| compound | symmetry | theory | result |
|---|---|---|---|
| InSnSb | #216 | PET-OMAD-S (machine-learned potential) | ω_max(Γ) of the simulation cell 106.1 cm^-1 |
| CaLaIn4 | #44 | PBEsol+SOC | density of states within about 0.2 eV of the Fermi energy 0.566 states/eV per atom |
| Be4Te3O | #215 | r2SCAN | D_calc 5.094 g/cm^3; average nearest-neighbor distance ⟨d_NN⟩ 2.047 angstrom; lattice parameter a 5.214 angstrom; mean distance d_avg of the 4 nearest atoms from the Te site 2.445 angstrom |
| YGaO3 | R3c | PBEsol | polycrystalline P-wave velocity 6.235 km s⁻¹; transverse sound velocity v_t of the polycrystalline aggregate 3.353 km s⁻¹; θ_D^el 497.7 K |